Simulation summary

formula  system  functional  remark  result
CpH adsorbed on Si-terminated TaSi2(10-12)  -  rev-vdW-DF2  -  shortest bond from adsorbate C to surface Ta 2.54 Å; shortest bond from adsorbate C to surface Si 1.92 Å; longest C-C bond length within the adsorbate 1.56 Å
benzene adsorbed on bare cubic TaN(100), distorted  coverage 0.65 per nm², intact  vdW-DF2  the thin slab distorts; the surface is metastable, as it has a lower form  shortest bond from adsorbate C to surface Ta 2.37 Å
SiMe3(NHSiMe3) adsorbed on bare Ta(110)  coverage 0.81 per nm², intact  r²SCAN+rVV10  -  shortest bond from adsorbate C to surface Ta 2.77 Å; shortest bond from adsorbate N to surface Ta 2.39 Å; shortest bond from adsorbate H to surface Ta 2.27 Å; largest change in Si-N bond length on adsorption 0.090 Å; largest change in N-H bond length on adsorption 0.021 Å; largest change in C-H bond length on adsorption 0.020 Å